Computed values

- amorphous Al2O3 surface with an OH density of 7.2 nm⁻², reaction O-H* + Mo(PhEt)2 → O-Mo(PhEt)(PhEt·H)* (Mo(PhEt)2 = bis(ethylbenzene)molybdenum) at a full inhibitor layer of ethanol (bound by EtOH + OH* → C2H5O* + H2O; 5.4 per nm²), less one molecule per cell,, 1.11 nm² cell: optB88-vdW//r2SCAN+rVV10 (remark: not checked against measurements; a spectator ligand has slipped on or left its metal; an unconfirmed saddle; one patch of a glass that a learned potential made; the slab has a lower form) transition-state energy (relative to the separated reactants) 1.29 eV, shift of the transition-state energy by the inhibitor (inhibited less uninhibited surface, each at its best site) 1.26 eV
- clean (110) facet of W, reaction [S]* + MoCp2H2 → H* + [S]MoH(C5H5)2* (MoCp2H2 = bis(cyclopentadienyl)dihydridomolybdenum) at a full inhibitor layer of butanethiol (bound by BuSH → C4H9* + S* + ½ H2; 2.7 per nm²), 1.48 nm² cell: optB88-vdW//r2SCAN+rVV10 (remark: not checked against measurements; a spectator ligand has slipped on or left its metal) transition-state energy (relative to the separated reactants) 1.84 eV, activation barrier (from the adsorbed state) 2.71 eV
- silanol-terminated SiO2(101) in the α-cristobalite structure, αOH = 4.9 OH/nm² (single silanols only), reaction O-AlMe2* + H2O + H2O → O-AlMe(OH)* + CH4 + H2O (co-reactant's ligand exchange; following O-H* + AlMe3 → O-AlMe2* + CH4; the grafted Al is bonded to one O and one OH of the surface), 1.63 nm² cell: HSE06-D3(BJ)//r2SCAN+rVV10 (remark: r2SCAN+rVV10 missed its lab check on barriers) transition-state energy (relative to the separated reactants) -0.77 eV, reverse barrier (from the adsorbed products) 1.37 eV, overall barrier (largest rise from any state to a later one, desorption included) 0.62 eV
- clean (111) facet of Cu, reaction [C6H5S]* + Ru(tmm)(CO)3 → [C6H5S]Ru(tmm)(CO)2* + CO (Ru(tmm)(CO)3 = tricarbonyl(trimethylenemethane)ruthenium) at a full inhibitor layer of benzenethiol (bound by PhSH → C6H5S* + ½ H2; 5.4 per nm²), less one molecule per cell,, 1.48 nm² cell: rev-vdW-DF2//r2SCAN+rVV10 (remark: not checked against measurements; a lower path may exist; from a constrained structure, not a true saddle) transition-state energy (relative to the separated reactants) 4.42 eV, activation barrier (from the adsorbed state) 4.78 eV
- amorphous HfO2 surface with an OH density of 6.7 nm⁻², reaction O-H* + Ru(tmm)(CO)3 → O-Ru(CO)3(tmm·H)* (Ru(tmm)(CO)3 = tricarbonyl(trimethylenemethane)ruthenium) at a full inhibitor layer of trimethoxy(propyl)silane (bound by Si(nPr)(OMe)3 + H* → SiC5H13O2* + CH4O; 2.5 per nm²), 1.19 nm² cell: ωB97M-V//r2SCAN+rVV10 (remark: not checked against measurements; from a constrained structure, not a true saddle; one patch of a glass that a learned potential made) transition-state energy (relative to the separated reactants) 3.57 eV, activation barrier (from the adsorbed state) 4.15 eV, shift of the transition-state energy by the inhibitor (inhibited less uninhibited surface, each at its best site) 3.01 eV
- bare Ru(0001), reaction Ti(NMe2)4 → Ti(NMe2)3* + NMe2* (Ti(NMe2)4 = tetrakis(dimethylamido)titanium) at a full inhibitor layer of acetic acid (bound by AcOH → C2H3O2* + ½ H2; 7.6 per nm²), 1.57 nm² cell: r2SCAN+rVV10 (remark: not checked against measurements; from a constrained structure, not a true saddle; the inhibitors move aside, over an unknown barrier) transition-state energy (relative to the separated reactants) 5.84 eV, activation barrier (from the adsorbed state) 6.40 eV, shift of the transition-state energy by the inhibitor (inhibited less uninhibited surface, each at its best site) 8.83 eV
- bare Mo(110), reaction [C4H9O3P]H* + HfCl4 → [C4H9O3P]HfCl3* + HCl at a full inhibitor layer of butylphosphonic acid (bound by BuPO3H2 → PC4H10O3* + ½ H2; 5.9 per nm²), less one molecule per cell,, 1.54 nm² cell: r2SCAN+rVV10 (remark: not checked against measurements; a higher saddle may lie on the way; a lower path may exist; the reference layer relaxed to a lower form) transition-state energy (relative to the separated reactants) 1.89 eV, activation barrier (from the adsorbed state) 2.29 eV
- amorphous MoO3 with 4.1 OH/nm² (model of the native oxide on Mo), reaction [C6H6N]* + HfCl4 → Cl* + [C6H6N]HfCl3 at a full inhibitor layer of aniline (bound by aniline + OH* → C6H6N* + H2O; 2.7 per nm²), 1.46 nm² cell: rev-vdW-DF2//r2SCAN+rVV10 (remark: not checked against measurements; from a constrained structure, not a true saddle; one patch of a glass that a learned potential made; the products lie above the transition state) transition-state energy (relative to the separated reactants) 0.51 eV
- amorphous Si3N4 with 4.3 NH2 and 4.3 NH per nm², carrying the product of N-H* + RuCp2 → N-Ru(C5H5)* + CpH, reaction Ru(C5H5)* + H2 → RuH(C5H5)* + H* (with that H on an atom that held the fragment), 1.16 nm² cell: rev-vdW-DF2//r2SCAN+rVV10 (remark: not checked against measurements; its edge-sharing tetrahedra may be unusually reactive; one patch of a glass that a learned potential made; the slab has a lower form) transition-state energy (relative to the separated reactants) 0.75 eV, reaction energy (from the separated reactants to the adsorbed products) -0.18 eV
- clean Si(001) 2×1, reaction PH3(g) → PH2* + H* (dissociative adsorption; PH2 goes to the Si atom and H to the As atom) at the two atoms of one dimer (bare Si and bare As), 2.36 nm² cell: r2SCAN+rVV10 (remark: this method missed its lab check on barriers; a higher saddle may lie on the way) transition-state energy (relative to the separated reactants) 0.02 eV, reverse barrier 1.11 eV
- bare TiN(100), reaction Ru(dmbd)(CO)3 → Ru(CO)3* + dmbd* (Ru(dmbd)(CO)3 = tricarbonyl(2,3-dimethylbutadiene)ruthenium) at a full inhibitor layer of acetylacetone (enol) (bound by Hacac → C5H7O2* + ½ H2; 3.4 per nm²), 1.78 nm² cell: optB88-vdW//r2SCAN+rVV10 (remark: not checked against measurements; from a constrained structure, not a true saddle) transition-state energy (relative to the separated reactants) 5.82 eV, shift of the transition-state energy by the inhibitor (inhibited less uninhibited surface, each at its best site) 6.74 eV